Calculations on MnCr<sub>2</sub>VO<sub>8</sub> (Cmmm, no. 65) with r2SCAN+U yield a local magnetic moment on Mn of -2.44 μ_B, a local magnetic moment on Cr of 2.07 μ_B and a local magnetic moment on V of 0.27 μ_B.
With r²SCAN, we obtain for CaCu<sub>6</sub>Ge<sub>2</sub> (P4/mmm, no. 123) a d<sub>NN</sub>(Cu–Ge) of 2.42 Å, a Cu–Cu nearest-neighbor distance of 2.48 Å and a d<sub>NN</sub>(Ca–Ge) of 3.16 Å.
With r2SCAN+rVV10, we obtain for K<sub>2</sub>LiTl<sub>3</sub>Cl<sub>6</sub> (C2/m, no. 12) a d<sub>NN</sub>(Li–Cl) of 2.61 Å, a d<sub>NN</sub>(K–Cl) of 3.05 Å and a d<sub>NN</sub>(Tl–Cl) of 3.07 Å.
With r2SCAN+rVV10, we obtain for Rb<sub>5</sub>PtO<sub>2</sub>Se (P4/mmm, no. 123) a Rb 4p orbital occupancy per atom of 6.0, a band center ε_4p − E<sub>VBM</sub> of occupied Rb states of -12.21 eV, a Pt 5d orbital occupancy per atom of 8.6, a band center ε_5d − E<sub>VBM</sub> of occupied Pt states of -2.78 eV, an O 2p orbital occupancy per atom of 5.1 and a band center ε_2p − E<sub>VBM</sub> of occupied O states of -3.44 eV.